Calculated properties

r2SCAN+rVV10 predicts that Co on Mo's site beside a vacancy of Te in free-standing monolayer 2H-MoTe2 has a favoured charge state q for EF in the middle of the gap of 0.00 e.

HISS gives a regular Si-Si bond with added 2 Cl near the interface of SiO2 on Si(001) (model 2) (1.9 Å from interface 1 on the Si side) (remark: one site in one model; one charge is only metastable; the defect moves or rebonds away from this site; its depth differs with its charge; the same calculation in HSE06 missed its lab check) a defect level (0/-1) above EV of silicon of 1.94 eV, a defect level (0/-2) above EV of silicon of 1.91 eV and a defect level (-1/-2) above EV of silicon of 1.88 eV.

harmonic transition-state theory on RPBE//rev-vdW-DF2 gives the reaction AlH3(N(CH3)3)* → AlH2(N(CH3)3)* + H* on Al-terminated Al3Ta(110) precovered with 3.6 N(CH3)2 per nm² (surface cell area 1.4 nm²) (remark: an adsorbed state may be short-lived; the layer rearranges into a higher form than its reference, and a lower one may exist; only an estimate, as no saddle converged; may be too fast, as any rise to the separated fragments isn't counted; the reactant is unbound in this method, so this means little) a log10 of the forward rate constant in s⁻¹ at 200 °C of 4.0, a log10 of the forward rate constant in s⁻¹ at 300 °C of 5.0 and a log10 of the forward rate constant in s⁻¹ at 400 °C of 5.6.

HSE06 on r2SCAN geometries predicts that α-phase Ga2O3 (space group R-3c) with 3.12% of the Ga atoms replaced by Nb (1.3×10²¹ cm⁻³) (neutral dopants on a regular lattice, r2SCAN cell of the dopant-free crystal, SOC off) (remark: not checked against measurements; other states lie between the host-like edges) has a calculated minimum filled-to-empty band gap E_gap of the doped material across the Brillouin-zone sampling points of 0.524 eV.

HSE06 gives a B substitutional on Zr in ferroelectric orthorhombic zirconium oxide (remark: this charge state isn't settled) a r_min(B–O), charge state q = +3 of 1.35 Å and a Δr(B) from the lattice site, q = +3 of 1.23 Å.

DD-PBE0 on HSE06 geometries gives F on O's site next to Y on Hf's site in HfO2 (Pca21) (charge +1, spin 1/2, on the O site with 3 Hf at a mean 2.10 Å, about C1 symmetry, nucleus: Hf with 7 O at 2.03 to 2.28 Å, 4.54 Å from the atom with the most spin) (remark: the electron may be partly the host's own; the isotropic part lacks core polarization) a ¹⁷⁷Hf Fermi contact hyperfine interaction of 2.62 MHz and a dipolar ¹⁷⁷Hf hyperfine coupling constant T (A∥ = a_iso + 2T) of 2.10 MHz.

GGA-PBEsol gives an ordered alloy with silicon at a site fraction x = 1/8 on the phosphorus sublattice of indium(III) phosphide (InP) (F-43m, no. 216) (electrically neutral F-43m cell of In8P7Si, shear loading along [11-2] on (111), fully relaxed apart from the imposed shear) a true shear stress at a shear strain of 1.4% of 0.23 GPa, a true shear stress at a shear strain of 3.5% of 0.59 GPa, a true shear stress at a shear strain of 7% of 1.16 GPa, a true shear stress at a shear strain of 10.5% of 1.73 GPa, a true shear stress at a shear strain of 14% of 2.23 GPa and a true shear stress at a shear strain of 17.5% of 2.66 GPa.

binary-encounter-Bethe (BEB) theory on Hartree-Fock orbitals with an ωB97M-V threshold gives gaseous Ru(MeCp)(dmpd) (name: (2,4-dimethylpentadienyl)(methylcyclopentadienyl)ruthenium) (remark: not checked against measurements) a total electron-impact ionization cross section Q_ion(8 eV) of 0.412 Å², a total electron-impact ionization cross section Q_ion(10 eV) of 1.90 Å², a total electron-impact ionization cross section Q_ion(12 eV) of 3.96 Å² and a total electron-impact ionization cross section Q_ion(15 eV) of 7.40 Å².

rev-vdW-DF2 predicts that CpHf(N(CH3)2)(ads) → Hf(N(CH3)2)(ads) + Cp(ads) on the Hf/N-terminated (100) surface of HfN (remark: this method missed its lab check; close to its periodic image, so may depend on the cell's size) has an energy barrier for the surface reaction from the adsorbed initial state of 1.92 eV.

r²SCAN gives an excess Ti atom in non-crystalline Ru50Zr50 (seeded in the largest open-volume sites and relaxed, site-averaged) (remark: not checked against measurements; a learned potential made the glass) a solution energy referenced to bulk Ti of -0.09 eV.

r2SCAN+rVV10 gives Ag_4/ML-MoSe2 (ML = monolayer) (lowest-energy 3D or upright configuration) a minimum Ag-Ag interatomic distance in the cluster of 2.62 Å, a shortest distance to a surface Se atom of 2.61 Å, a sum of the Bader charges of the cluster atoms of 0.32 e, a Hirshfeld net spin population N↑ − N↓ of the cluster of 0.0 μB and a cluster–substrate binding energy excluding the relaxation of the detached cluster (positive = bound) of 2.01 eV.

LAK + Landauer transport gives Ag at the [1-10]-tilt Σ3 (112) coherent twin boundary in body-centered cubic W (occupying W lattice sites, 8.13 solutes per nm²) (remark: the same calculation in r2SCAN missed its lab check on pure metals' clean boundaries; the solute changed the boundary's structure; may not be converged) a solute contribution to the specific grain boundary resistance of 0.6 fΩ m², a specific resistance of 1.71 fΩ m², an electron reflection coefficient R (mean) of 55.6 % and an area-normalised Landauer conductance, G/A of 0.3248 ×10¹⁵ S/m².